Computed values

bixbyite In2O3 (Ia-3), Mg on In's site next to Zn on In's site, charge -1, spin 1/2, on the In site with 6 O at a mean 2.18 Å and the In site with 6 O at a mean 2.19 Å, about C1 symmetry, nucleus: In with 6 O at 2.13 to 2.25 Å, 4.8 Å from the atom with the most spin
functional: DFT-HSE06
remark: this charge is never the stable one; the sign means little, as η is near 1
indium-115 quadrupole coupling constant eQV_zz/h: 103 MHz
EFG asymmetry (V_xx − V_yy)/V_zz: 0.91